monoclinic SrCa<sub>2</sub>Si<sub>6</sub> (C2/m, #12); r2SCAN; average QTAIM charge of Sr 1.32 e; average QTAIM charge of Ca 1.37 e; average QTAIM charge of Si -0.68 e
rhombohedral YCu<sub>3</sub>Se<sub>3</sub> (R-3, #148); r2SCAN; shear modulus 26.6 GPa; modulus of elasticity in tension 70.6 GPa; lateral contraction ratio ν 0.33; ρ<sub>calc</sub> 6.21 g/cm³; K 67.3 GPa; universal anisotropy index (5G_V/G<sub>R</sub> + K<sub>V</sub>/K<sub>R</sub> − 6) 1.2; vs lab value: YCu3Se3 (trigonal, P-3): density 5.8 g/cm³ (X-ray)
orthorhombic MgPtGe<sub>2</sub> (Cmcm, #63); r2SCAN; D(E<sub>F</sub>) 0.26 per eV per atom
monoclinic Ta<sub>4</sub>BC (P2/m, #10); r2SCAN; L* (CIELAB colour) 76; CIELAB a* 0.00; b* 1; CIELAB chroma 1
triclinic Bi<sub>7</sub>Ta<sub>3</sub>O<sub>18</sub> (P1, #1); r2SCAN; average electron effective mass 0.94 m_0
Pu3BiH3 (Pm-3n); r2SCAN; interband contribution to ε<sub>2</sub> at 3 eV 11; interband contribution to ε<sub>2</sub> at 5 eV 8.7
orthorhombic Na<sub>2</sub>Mg<sub>2</sub>FeH<sub>8</sub> (Pbam, #55); r2SCAN; Pugh's ductility index (B/G) 1.31; speed of sound (longitudinal) 6.62 km/s; transverse elastic wave velocity v<sub>t</sub> 4.07 km/s; mean sound speed 4.49 km/s; Debye temperature θ<sub>D</sub> 626 K; minimum lattice thermal conductivity 1.8 W m-1 K-1
triclinic Y<sub>2</sub>GeO<sub>4</sub>(CO<sub>3</sub>) (P-1, #2); r2SCAN shifted to the HSE06 gap; RI (long-wavelength limit) 1.80; electronic dielectric constant 3.25; index of refraction n for 589 nm light 1.82; birefringence Δn at long wavelengths 0.079; Δn(589 nm) 0.083; Abbe number (ν<sub>d</sub>) 57
orthorhombic TlI<sub>3</sub> (Pnma, #62); HSE06; calculated band gap 2.21 eV
tetragonal LaOsGe<sub>3</sub> (I4mm, #107); r2SCAN; mean La Bader volume 21.6 Å³; mean Os Bader volume 22.7 Å³; mean Ge Bader volume 18.9 Å³
C7H4O2ClF (P-1); r2SCAN+rVV10; splitting of the top two valence bands 0.00 eV
triclinic CoTi<sub>3</sub>Sn<sub>2</sub>(PO<sub>4</sub>)<sub>6</sub> (P1, #1); r2SCAN+U; occupation n_5p per Sn atom 0.9; band center ε_5p − E<sub>VBM</sub> of occupied Sn states -3.54 eV; occupation n_3p per P atom 1.0; band center ε_3p − E<sub>VBM</sub> of occupied P states -6.00 eV; occupation n_2p per O atom 5.0; band center ε_2p − E<sub>VBM</sub> of occupied O states -3.79 eV